GaW on amorphous Al2O3 | r2SCAN (remark: a learned potential made the glass) | work function of the parted electrode 4.380 eV | unrelaxed work of separation 0.664 J/m²
Nb (100)–1L InSe interface | r2SCAN+rVV10 with HSE06 band edges (remark: the sheet didn't stay whole; this method failed a lab check: a barrier's change between two contacts, against spectra) | electron barrier 0.935 eV | hole barrier 1.477 eV
film of orthorhombic SrZrO₃ (001) on MnF₂ (100) | r2SCAN+rVV10 with HSE06 band edges | valence offset (film less substrate) -0.98 eV | conduction offset (film less substrate) -0.49 eV
Os (0001) deposited on ZnWO₄ (010) | r2SCAN+rVV10 (remark: this method failed a lab check: a work of adhesion's change between two substrates) | work of separation 1.26 J/m² | work of adhesion (at most twice the metal's surface energy) 1.26 J/m² | contact angle 131 degrees